crystal, system, functional, remark, result
gas-phase reaction TiEt → Ti + Et, -, ωB97M-V//PBE0-D3(BJ), a ground state's spin is unsure, bond-breaking enthalpy at 298 K 179.6 kJ/mol; ΔGr at 298 K and 1 bar 142 kJ/mol; ΔGr at 500 K and 1 bar 116 kJ/mol; ΔGr at 700 K and 1 bar 90 kJ/mol
gas-phase reaction PtCl2(tmeda) → PtCl2 + tmeda, tmeda: tetramethylethylenediamine, PBE0-D3(BJ), not checked against measurements; spin-orbit coupling is treated only roughly, "bond-breaking enthalpy at 298 K 298.2 kJ/mol; ΔrS(298 K, 1 bar) 201 J/(mol K)"
the gas-phase reaction TiCp2Et2 → TiCp2Et + Et, -, PBE0-D3(BJ), -, "bond-breaking enthalpy at 298 K 146.3 kJ/mol; ΔrS(298 K, 1 bar) 221 J/(mol K)"
gas-phase reaction CuCp(N2) → CuCp + N2, -, r²SCAN-D4//PBE0-D3(BJ), this method missed its lab check, bond-breaking enthalpy at 298 K 162.8 kJ/mol
gas-phase reaction HfCl3(NHtBu) → HfCl3 + NHtBu, -, ωB97M-V//PBE0-D3(BJ), not checked against measurements, bond-breaking enthalpy at 298 K 432.4 kJ/mol; ΔGr at 298 K and 1 bar 377 kJ/mol; ΔGr at 500 K and 1 bar 337 kJ/mol; ΔGr at 700 K and 1 bar 298 kJ/mol
gas-phase reaction Nb(NtBu)(OEt)3 → Nb(NtBu)(OEt)2 + OEt, -, PBE0-D3(BJ), not checked against measurements, "bond-breaking enthalpy at 298 K 426.8 kJ/mol; ΔrS(298 K, 1 bar) 204 J/(mol K)"
gas-phase reaction Fe(PF3)4 → Fe(PF3)3 + PF3, -, ωB97M(2)//PBE0-D3(BJ), this method missed its lab check, bond-breaking enthalpy at 298 K 183.5 kJ/mol
gas-phase reaction Al(iBu)3 → Al(iBu)2 + iBu, -, r²SCAN-D4//PBE0-D3(BJ), not checked against measurements, bond-breaking enthalpy at 298 K 301.8 kJ/mol
gas-phase reaction Ca(EtCp)2 → Ca(EtCp) + EtCp, -, CCSD(T)//PBE0-D3(BJ), not checked against measurements, bond-breaking enthalpy at 298 K 390.4 kJ/mol
gas-phase reaction BMe2(CH2Ph) → BMe2 + CH2Ph, -, ωB97M-V//PBE0-D3(BJ), not checked against measurements, bond-breaking enthalpy at 298 K 386.7 kJ/mol; ΔGr at 298 K and 1 bar 333 kJ/mol; ΔGr at 500 K and 1 bar 294 kJ/mol; ΔGr at 700 K and 1 bar 254 kJ/mol
gas-phase reaction CH3 → CH2 + H, -, ωB97M(2)//PBE0-D3(BJ), -, bond-breaking enthalpy at 298 K 459.3 kJ/mol
gas-phase reaction Si(tBu)(NMe2)3 → Si(NMe2)3 + tBu, -, r²SCAN-D4//PBE0-D3(BJ), -, bond-breaking enthalpy at 298 K 285.0 kJ/mol
gas-phase reaction Zr(NMe2)3(OH) → Zr(NMe2)2(OH) + NMe2, -, CCSD(T)//PBE0-D3(BJ), not checked against measurements, bond-breaking enthalpy at 298 K 369.0 kJ/mol
gas-phase reaction Zr(SH)4 → Zr(SH)3 + SH, -, ωB97M(2)//PBE0-D3(BJ), not checked against measurements, bond-breaking enthalpy at 298 K 372.9 kJ/mol
gas-phase reaction TiCl3(NMe2) → TiCl2(NMe2) + Cl, -, ωB97M(2)//PBE0-D3(BJ), -, bond-breaking enthalpy at 298 K 407.8 kJ/mol
gas-phase reaction ZrCl3Br → ZrCl3 + Br, -, ωB97M-V//PBE0-D3(BJ), not checked against measurements, bond-breaking enthalpy at 298 K 395.3 kJ/mol; ΔGr at 298 K and 1 bar 356 kJ/mol; ΔGr at 500 K and 1 bar 328 kJ/mol; ΔGr at 700 K and 1 bar 301 kJ/mol
gas-phase reaction Ga(EtCp)3 → Ga(EtCp)2 + EtCp, -, r²SCAN-D4//PBE0-D3(BJ), not checked against measurements, bond-breaking enthalpy at 298 K 238.4 kJ/mol
gas-phase reaction Pt(PMe3)3 → Pt(PMe3)2 + PMe3, -, ωB97M(2)//PBE0-D3(BJ), not checked against measurements, bond-breaking enthalpy at 298 K 104.3 kJ/mol
gas-phase reaction SiH2Et2 → SiH2Et + Et, -, ωB97M(2)//PBE0-D3(BJ), -, bond-breaking enthalpy at 298 K 365.0 kJ/mol
gas-phase reaction Ga(tfac) → Ga + tfac, tfac: trifluoroacetylacetonato, ωB97M-V//PBE0-D3(BJ), not checked against measurements, bond-breaking enthalpy at 298 K 423.5 kJ/mol; ΔGr at 298 K and 1 bar 382 kJ/mol; ΔGr at 500 K and 1 bar 353 kJ/mol; ΔGr at 700 K and 1 bar 324 kJ/mol
gas-phase reaction Bi(NEt2)3 → Bi(NEt2)2 + NEt2, -, PBE0-D3(BJ), not checked against measurements, "bond-breaking enthalpy at 298 K 174.7 kJ/mol; ΔrS(298 K, 1 bar) 214 J/(mol K)"
gas-phase reaction AlHI2 → AlI2 + H, -, ωB97M(2)//PBE0-D3(BJ), not checked against measurements, bond-breaking enthalpy at 298 K 336.0 kJ/mol
the gas-phase reaction GaMe(OMe)2 → GaMe(OMe) + OMe, -, CCSD(T)//PBE0-D3(BJ), not checked against measurements, bond-breaking enthalpy at 298 K 388.8 kJ/mol
gas-phase reaction SbMe2(OSiMe3) → SbMe2 + OSiMe3, -, ωB97M-V//PBE0-D3(BJ), not checked against measurements, bond-breaking enthalpy at 298 K 360.8 kJ/mol; ΔGr at 298 K and 1 bar 308 kJ/mol; ΔGr at 500 K and 1 bar 270 kJ/mol; ΔGr at 700 K and 1 bar 233 kJ/mol
gas-phase reaction BiH2(OEt) → BiH2 + OEt, -, CCSD(T)//PBE0-D3(BJ), not checked against measurements, bond-breaking enthalpy at 298 K 236.7 kJ/mol
gas-phase reaction CuCl(C2Me2) → CuCl + butyne, "C2Me2: 2-butyne, butyne: 2-butyne", CCSD(T)//PBE0-D3(BJ), -, bond-breaking enthalpy at 298 K 187.1 kJ/mol
the gas-phase reaction WH6 → WH5 + H, -, ωB97M-V//PBE0-D3(BJ), not checked against measurements, bond-breaking enthalpy at 298 K 265.9 kJ/mol; ΔGr at 298 K and 1 bar 227 kJ/mol; ΔGr at 500 K and 1 bar 199 kJ/mol; ΔGr at 700 K and 1 bar 171 kJ/mol
gas-phase reaction SiH2(AsH3) → SiH2 + AsH3, -, PBE0-D3(BJ), "not checked against measurements; a species has a lower, rearranged form", "bond-breaking enthalpy at 298 K 99.7 kJ/mol; ΔrS(298 K, 1 bar) 132 J/(mol K)"
gas-phase reaction B(NCO)3 → B(NCO)2 + NCO, -, PBE0-D3(BJ), not checked against measurements, "bond-breaking enthalpy at 298 K 538.5 kJ/mol; ΔrS(298 K, 1 bar) 175 J/(mol K)"
the gas-phase reaction Ge(NMe2)2(OiPr)2 → Ge(NMe2)2(OiPr) + OiPr, -, ωB97M-V//PBE0-D3(BJ), not checked against measurements, bond-breaking enthalpy at 298 K 389.5 kJ/mol; ΔGr at 298 K and 1 bar 326 kJ/mol; ΔGr at 500 K and 1 bar 280 kJ/mol; ΔGr at 700 K and 1 bar 235 kJ/mol
gas-phase reaction Fe(dmae)3 → Fe(dmae)2 + dmae, dmae: 2-dimethylaminoethoxo, r²SCAN-D4//PBE0-D3(BJ), not checked against measurements; a ground state's spin is unsure, bond-breaking enthalpy at 298 K 264.7 kJ/mol
gas-phase reaction LaMeCl2 → LaCl2 + Me, -, ωB97M-V//PBE0-D3(BJ), not checked against measurements, bond-breaking enthalpy at 298 K 283.7 kJ/mol; ΔGr at 298 K and 1 bar 246 kJ/mol; ΔGr at 500 K and 1 bar 218 kJ/mol; ΔGr at 700 K and 1 bar 191 kJ/mol